First-principles data

compound & system & theory & result \\
\hline
the gas-phase silylation Rh(hfac)(CO)2 + SiH4 → Rh(SiH3)(CO)2 + Hhfac & Hhfac: hexafluoroacetylacetone (enol), hfac: hexafluoroacetylacetonate & ωB97X-D3(BJ) & interatomic distance R(Rh-Si) of the newly created bond in the first product 2.29 Å; Mayer's bond order for the new rhodium-silicon bond in the first-listed product 1.06; Hirshfeld partial charge on the Rh atom of the first product 0.07 e; d(H–O) of the new bond in the second product 0.99 Å; Mayer bond order of the new H-O bond in the second product 0.88 \\
gas-phase silylation Rh(C2H4)2(acac) + SiH4 → Rh(C2H4)2(SiH3) + Hacac & Hacac: acetylacetone (enol), acac: acetylacetonate & ωB97X-D3(BJ) & interatomic distance R(Rh-Si) of the newly created bond in the first product 2.22 Å; Mayer's bond order for the new rhodium-silicon bond in the first-listed product 1.11; Hirshfeld partial charge on the Rh atom of the first product 0.26 e; d(H–O) of the new bond in the second product 1.01 Å; Mayer bond order of the new H-O bond in the second product 0.86 \\
RhCl₃···SiCl₃ pre-reaction complex for gas-phase abstraction leading to RhCl₂ + SiCl₄ & S = 1/2 & ωB97X-D3(BJ) & bond length d_Rh–Si of the additional bond between the two reacting species 2.27 Å; Rh-Si Mayer bond order (extra bond between the reactants) 0.96; Hirshfeld partial charge summed over the first reactant's atoms -0.06 e; net unpaired spin population on the atoms from the first reactant 1.03 \\